crystal & space group & functional & result \\
\hline
ZnSrF4 & I41/a, no. 88 & r2SCAN with spin–orbit coupling & r2SCAN Eg w/ SOC 5.91 eV \\
C16H13ClN2O3 & Cc, no. 9 & r2SCAN+rVV10 & per-atom electron population of the occupied C(2p) states 2.7; C 2p-band center vs. VBM (occupied states) -4.98 eV; per-atom electron population of the occupied H(1s) states 0.6; H 1s-band center vs. VBM (occupied states) -6.33 eV; per-atom electron population of the occupied O(2p) states 4.6; O 2p-band center vs. VBM (occupied states) -4.31 eV \\